According to PBEsol, In₂Sc₃N₅ (R3̄m) has a ΔEf of -1.18 eV atom⁻¹. According to PBEsol, YF₃ (101̄0) (P3̄m1) (17.0 Å film) has an E_vac − E_CBM of 1.77 eV. According to PET-OMat-S (machine-learned potential), AlGa₂As₃ (112̄0) (P3m1) (8.1 Å film) has a surface energy per unit area of 0.60 J/m². According to PBEsol, neutral interstitial N in SnGe₃Si₂N₈ (Pm) (28-atom cell) has a calculated energy of the lowest unoccupied state relative to the highest occupied state of 0.604 eV.